r²SCAN+rVV10 gives a surface Ru atom (bonded to H and 12 Ru; 2.1 Å below the adsorbate-free surface's top heavy atom; one of 3 alike) beside intact adsorbed AlH3(NMe3) on Ru(0001) surface with a monolayer of hydrogen adsorbed at fcc hollow sites (at a coverage of 0.99/nm²) a Ru–H bond length of 1.96 Å, a Ru-Ru bond length (min) of 2.61 Å and a Ru-Ru bond length (max) of 2.84 Å.